Simulation summary

Task: estimate the optB88-vdW result for Sc substituting for Zn in ZnWO4 (P2/c) (1 in 4) (remark: doubtful: it includes the strain energy of another functional's geometry).
Answer: substitution energy -4.31 eV

Q: What does DFT-PBEsol give for a neutral In antisite on the La site in tetragonal CaLa2InO (P4/mmm) (vs. pure elements, 30 atoms/cell)?
A: The formation enthalpy is 1.56 eV.

Q: What does r2SCAN+rVV10 give for Al replacing Fe (15-fold site) in xifengite (Fe5Si3) (sublattice concentration 1/20)?
A: The density of states within about 0.4 eV of the Fermi energy is 0.620 states/eV per atom, the spin polarization P close to the Fermi level is -55.25 % and the max. atomic spin moment ms is 2.303 Bohr magnetons.

Task: estimate the hybrid DFT (HSE06) result for monoclinic Cs4Bi2O5 (Cm).
Answer: mass per unit volume 5.348 g/cm³, mean nearest-neighbour distance 2.382 Å, cell length a 10.92 Å, cell parameter along the b axis 7.079 Å, cell parameter along the c axis 8.356 Å and conventional-cell β 98.33 deg

Q: What does rVV10 give for a 2D sheet of triclinic SnAu2F8 (P-1) (number of layers: 2)?
A: The IP is 9.00 eV.

Q: What does HSEsol give for the (010) surface of InAl2P2As (Cm) (4.0 Å film)?
A: The theoretical Eg^dir is 2.921 eV.

Q: What does DFT-PBEsol give for Sc2CrMnCSi2 (Cm)?
A: The density of states within about 0.4 eV of the Fermi energy is 0.610 states/eV per atom, the spin polarization P close to the Fermi level is 2.84 % and the max. atomic spin moment ms is 0.432 Bohr magnetons.

Task: estimate the DFT-PBEsol result for the (010) surface of Cs2PbSbH (P21/m) (9.3 Å film).
Answer: theoretical band gap 0.23 eV